First-principles data

formula & symmetry & case & method & result \\
\hline
Rh₂Sb & Pnma, #62 & - & G0W0 from r2SCAN & G0W0 electron lifetime at 2 eV 6.4 fs; hot-electron inelastic mean free path at 2 eV calculated with G0W0 3.0 nm; hot-electron inelastic mean free path at 5 eV calculated with G0W0 1.5 nm; G0W0 hole lifetime at 2 eV 3.1 fs; inelastic mean free path (IMFP) of 2 eV holes from G₀W₀ 0.5 nm \\
LiNaK₄P₁₈ & P1, #1 & - & DFT (r2SCAN) & theoretical energy gap 1.85 eV \\
CrMo2N6H6 & P63/mcm & - & r2SCAN+rVV10 & calculated density 4.78 g cm⁻³; E_coh 4.41 eV/atom \\
SbAs₃O₆(010) & Pc, #7 & - & DFT (r2SCAN) & surface energy σ 0.72 J m⁻² \\
BiYTeO₆ & P2₁2₁2₁, #19 & - & DFT (r2SCAN) & incompressibility 89 GPa \\
InTaRu₂ & Fm-3m, #225 & - & r2SCAN+rVV10 & calculated density 13.16 g cm⁻³; decomposition energy ΔEd (compound minus competing phases) -100 meV atom⁻¹; E_coh 6.53 eV/atom; N(EF) 0.04 per eV per atom \\
ZnB₂O₄ & I-4, #82 & temperature: 300 & DFT (r2SCAN) & κL along c at room temperature (r2SCAN-BTE) 29.09 W/mK \\
Ga₃CuP₂Se₂ & P-4m2, #115 & - & r2SCAN's bands fitted to HSE06's (with spin-orbit coupling) & bandgap of the input band structure (HSE06 with SOC) 1.53 eV \\